Calculated properties

crystal; symmetry; method; remark; formation energy referenced to the Pm-3m phases of FrCdCl3 and FrCdI3 [meV per atom]
FrCdICl2; P4/mmm; GGA-PBEsol; doubtful: the cell and its end members may not have kept one structure; 36.96